Computed values

wurtzite AlN in P63mc, Si on Al's site next to Zr on Al's site, in its lowest form at each charge | DFT-r2SCAN (remark: not checked against measurements) | relaxation volume (charge +1, Fermi level at the valence band top) 6.4 Å³ | relaxation volume (charge +1, Fermi level at the conduction band bottom) 13.1 Å³ | slope of the formation energy with tensile biaxial strain in the (001) plane (charge +1, Fermi level at the valence band top) -108 meV/% | slope of the formation energy with tensile strain under uniaxial stress along [100] (charge +1, Fermi level at the valence band top, minimum over orientations) -73 meV/% | slope of the formation energy with tensile strain under uniaxial stress along [100] (charge +1, Fermi level at the valence band top, maximum over orientations) -12 meV/%
α-Al2O3 in R-3c, C on Al's site next to La on Al's site, in its lowest form at each charge | DFT-r2SCAN (remark: not checked against measurements) | relaxation volume (charge +2, Fermi level at the valence band top) 19.6 Å³ | relaxation volume (charge +2, Fermi level at the conduction band bottom) 35.5 Å³
4H-SiC in P63mc, Sc on Si's site next to interstitial C, in its lowest form at each charge | DFT-r2SCAN (remark: not checked against measurements) | relaxation volume (charge -1, Fermi level at the valence band top) 19.8 Å³ | relaxation volume (charge -1, Fermi level at the conduction band bottom) 19.4 Å³ | slope of the formation energy with tensile biaxial strain in the (001) plane (charge -1, Fermi level at the valence band top) -635 meV/% | slope of the formation energy with tensile strain under uniaxial stress along [100] (charge -1, Fermi level at the valence band top, minimum over orientations) -302 meV/% | slope of the formation energy with tensile strain under uniaxial stress along [100] (charge -1, Fermi level at the valence band top, maximum over orientations) -158 meV/%
monoclinic HfO2 in P2_1/c, N(O)-Ta(Hf) associate, in its lowest form at each charge | DFT-r2SCAN (remark: the pair may not be bound; not checked against measurements) | relaxation volume (charge +3, Fermi level at the valence band top) 0.0 Å³ | relaxation volume (charge +3, Fermi level at the conduction band bottom) 2.7 Å³
zinc-blende GaAs in F-43m, O on As's site next to Si on Ga's site, in its lowest form at each charge | DFT-r2SCAN | relaxation volume (charge 0) -21.4 Å³ | slope of the formation energy with tensile biaxial strain in the (001) plane (charge 0, minimum over orientations) 25 meV/% | slope of the formation energy with tensile biaxial strain in the (001) plane (charge 0, maximum over orientations) 282 meV/% | slope of the formation energy with tensile strain under uniaxial stress along [110] (charge 0, minimum over orientations) -5 meV/% | slope of the formation energy with tensile strain under uniaxial stress along [110] (charge 0, maximum over orientations) 156 meV/%
diamond-cubic Ge in Fd-3m, Rh on Ge's site, in its lowest form at each charge | DFT-r2SCAN | relaxation volume (charge +1, Fermi level at the valence band top) -3.3 Å³ | relaxation volume (charge +1, Fermi level at the conduction band bottom) 4.2 Å³ | slope of the formation energy with tensile biaxial strain in the (001) plane (charge +1, Fermi level at the valence band top) 19 meV/% | slope of the formation energy with tensile strain under uniaxial stress along [110] (charge +1, Fermi level at the valence band top) 9 meV/%
diamond cubic Si in Fd-3m, Au(Si)-Cr(i) associate, in its lowest form at each charge | DD-r2SCAN | relaxation volume (charge -1, Fermi level at the valence band top) 9.9 Å³ | relaxation volume (charge -1, Fermi level at the conduction band bottom) 12.6 Å³ | slope of the formation energy with tensile biaxial strain in the (001) plane (charge -1, Fermi level at the valence band top, minimum over orientations) -120 meV/% | slope of the formation energy with tensile biaxial strain in the (001) plane (charge -1, Fermi level at the valence band top, maximum over orientations) -55 meV/% | slope of the formation energy with tensile strain under uniaxial stress along [110] (charge -1, Fermi level at the valence band top, minimum over orientations) -59 meV/% | slope of the formation energy with tensile strain under uniaxial stress along [110] (charge -1, Fermi level at the valence band top, maximum over orientations) 0 meV/%